DFT results

r2SCAN gives a neutral vacancy on the Al sublattice (V_Al) (site 1 of 2) in BaPtAl2 intermetallic [R3m] (periodic cell with 32 atoms) a mean outward displacement of first-shell atoms from the defect site of -0.089 Å and a maximum atomic displacement in the host lattice of 0.278 Å.